Calculated properties

[HSEsol] WSeTe, sheet: electron affinity = 3.50 eV
[HSE06@PBE] HfSSe, sheet, +0.8% biaxial strain in its plane: electron affinity = 4.59 eV
[DFT-PBE] Sc2SeTe2, sheet, +3% uniaxial strain in its plane, at right angles to a shortest lattice vector, other dimensions held: electron affinity = 4.63 eV
[rSCAN] PbSnAs2, sheet (remark: doubtful): electron affinity = 3.60 eV
[DFT-PBEsol] ordered In0.5Ga0.5Se, 2D sheet, constrained to the InGaS2 lattice (remark: doubtful): electron affinity = 3.90 eV
[DFT-PBE] zinc oxide (ZnO), 2D sheet: electron affinity = 3.61 eV
[DFT-PBEsol] ordered GeS0.5Se0.5, 2D sheet: electron affinity = 3.38 eV
[rVV10] ordered HfS1.5Se0.5, 2D sheet: electron affinity = 5.19 eV
[DFT-PBE] WSSe, 2D sheet, constrained to the TiSSe lattice (remark: doubtful): electron affinity = 4.81 eV
[DFT-PBE] ordered PtS0.5Se1.5, 2D sheet (remark: doubtful): electron affinity = 4.21 eV
[DFT-PBEsol] ordered W0.5Mo0.5S2, 2D sheet, -1.5% equibiaxial in-plane strain: electron affinity = 3.96 eV
[DFT-HSE06] CuTe2Cl, 2D sheet: electron affinity = 3.96 eV
[DFT-r2SCAN] ZrSn3S8, sheet: electron affinity = 5.89 eV
[DFT-PBE] SnBiSbTe4, 2D sheet: electron affinity = 4.43 eV
[DFT-PBEsol] B2PN, 2D sheet, +3% equibiaxial in-plane strain: electron affinity = 3.40 eV
[DFT-PBE] antimony telluride (Sb2Te3), 2D sheet: electron affinity = 4.35 eV